First-principles data

| Compound | Symmetry | Theory | Relative coherence contribution to the lattice thermal conductivity at 600 K (BTE, HSE06) [%] | HSE06 Boltzmann-transport lattice thermal conductivity anisotropy (highest/lowest direction) at 600 K | Lattice thermal conductivity along the least conductive direction at 600 K (BTE, HSE06) [W m⁻¹ K⁻¹] | Average phonon linewidth as a percentage of frequency at 600 K from a BTE calculation at the HSE06 level [%] | Orientation-averaged phonon thermal conductivity at 600 K calculated with the HSE06 hybrid functional [W m⁻¹ K⁻¹] |
|---|---|---|---|---|---|---|---|
| Mg6ZrO8 | Fm-3m | Boltzmann equation in the hybrid HSE06 | 21.57 | 1.00 | 3.97 | 6.87 | 3.97 |
| HfSr6O8 | Fm-3m | Boltzmann equation in the hybrid HSE06 | 18.90 | 1.00 | 2.37 | 6.50 | 2.37 |